Calculated properties

Crystal & Space group & Functional & Remark & Energy relative to the R-3m structure [meV/atom] \\
\hline
tetragonal Mg$_3$O$_4$Zn & #123 & PBE & - & -1.29 \\
trigonal CdCl$_2$ & #164 & PET-MAD-S 1.6+D3(BJ) (machine-learned potential) & - & 3.27 \\
HfZrO4 & Cmmm & vdW-DF-cx & doubtful: it includes the strain energy of another functional's geometry & 17.18 \\
h-BN-type MgO & - & MACE-MPA-0 (machine-learned potential) & - & -16.12 \\